Simulation summary

With r²SCAN, we obtain for bismuth iridate (Bi2Ir2O7) (Fd-3m) a localized surface plasmon resonance quality factor −ε1/ε2 at 633 nm of 0.00, a variation of reflectance R with polarisation at 633 nm of 0 points, an average interband ε2 from 800 to 2500 nm of 7.6, a ⟨σ_abs⟩/V over the 700–1350 nm band for a small sphere in H₂O of 17.56 μm² per μm³ and a ⟨σ_abs⟩/V over the 400–700 nm band for a small sphere in H₂O of 5.7 μm² per μm³.